Computed values

dolomite calcium magnesium dicarbonate (R$\bar{3}$), Ca vacancy (V$_\text{Ca}$)
functional: r²SCAN with HSE06 band edges
300 K emission peak width (FWHM) for capture of a CBM electron by the -1 charge state: 0.91 eV

bixbyite In2O3 (Ia-3), C on O's site next to Zr on In's site
functional: PBE0
remark: at or just beyond a band edge in HSE06
(0/−) acceptor level above the valence band: 3.20 eV
(0/−) acceptor level below the conduction band: 0.10 eV

germanium (Ge), Sb–As complex (Sb$_\text{Ge}$–As$_\text{Ge}$)
functional: HSE06 hybrid DFT
pairing energy ((As$_\text{Ge}$-Sb$_\text{Ge}$) (q = +2) formed from As$_\text{Ge}$ (q = +1) + Sb$_\text{Ge}$ (q = +1), energy released on pairing): -0.42 eV
pairing energy ((As$_\text{Ge}$-Sb$_\text{Ge}$) (q = 0) formed from As$_\text{Ge}$ (q = +1) + Sb$_\text{Ge}$ (q = +1) + 2 e⁻, energy released on pairing): 0.16 eV

Na2Li2B2O5 (Cmcm), (100) surface, ending in Na2Li2B2O5 over Na2Li2B2O5
functional: r2SCAN meta-GGA
occupied surface-state level above the bulk VBM: 0.98 eV
empty surface state depth below E$_C$: 0.76 eV
isotropic part of the surface stress tensor (positive for tension): 0.2 N/m

Ti$_4$ZnN$_2$(001) slab (Cmcm), Ti termination above N and, on the other side, TiZn termination above Ti
functional: r2SCAN meta-GGA
averaged surface energy E$_{surf}$: 2.28 J/m²
average tensile surface stress (τ$_{11}$ + τ$_{22}$)/2: 3.6 N/m

tetragonal lanthanum orthovanadate(101) slab (I4$_1$/amd), La termination above 2 O, from the bulk band edges
functional: HSE06 hybrid DFT
valence band maximum below the vacuum level: 6.23 eV

In3BiTe (P21/m), (001) surface, ending in In over Te
functional: r²SCAN+rVV10
workfunction: 4.21 eV

calcium dioxide (CaO$_2$) (Pna2$_1$), (100) facet, O termination above Ca, from the bulk band edges
functional: r2SCAN meta-GGA
valence band maximum below the vacuum level: 5.06 eV

ordered SrSn$_{0.5}$Ge$_{0.5}$Te$_2$(001) slab (P2/m), a half-occupied layer of SnGe termination above 2 Te, from the bulk band edges
functional: HSE06 hybrid DFT
valence band maximum below the vacuum level: 4.86 eV

hexagonal Sb$_2$Te, Ta as a dilute alloying solute
functional: r²SCAN+rVV10
remark: it replaces Sb
ΔH$_{soln}$ (at solute saturation): 1.32 eV
solute-induced volume change: -8.1 Å³ per solute atom
impurity magnetic moment: 1.0 μB

BeCdSi$_2$P$_4$ (I$\bar{4}$), Be-on-Si antisite defect (Be$_\text{Si}$), site 2b at 0 0 0.5, in the growth that favours it most
functional: r²SCAN with HSE06 band edges
remark: further charges may be stable
energy of defect formation with the Fermi level at the gap centre: 1.09 eV

CeN (Fm-3m), (111) surface, ending in N over Ce
functional: r2SCAN meta-GGA
workfunction: 4.49 eV

Na$_2$PtC$_2$(11$\bar{2}$0) slab (P$\bar{3}$m1), Na$_2$PtC$_2$ termination above Na$_2$PtC$_2$
functional: r2SCAN meta-GGA
workfunction: 3.55 eV

InAlN2 (Pmc21), interstitial Al, in equilibrium with the phases into which the crystal would decompose
functional: r²SCAN with HSE06 band edges
remark: further charges may be stable
energy of defect formation with the Fermi level at the gap centre: 4.04 eV

Fe$_6$AlSi(001) slab (P4/mmm), FeSi termination above 2 Fe and, on the other side, 2 Fe termination above FeAl
functional: r2SCAN meta-GGA
averaged surface energy E$_{surf}$: 2.40 J/m²
average tensile surface stress (τ$_{11}$ + τ$_{22}$)/2: 2.7 N/m

CdI2-type rhodium ditelluride, neutral Te vacancy (V$_\text{Te}$), Te-rich
functional: r²SCAN+rVV10
energy of formation: 2.25 eV